DFT results

Formula, Theory, Work of separation [J/m²], Shortest distance across [Å], Interface dipole [eV]
film of half-Heusler HoNiSb(110) on tetragonal NbO2(100), r2SCAN+rVV10, 1.54, 2.00, -0.04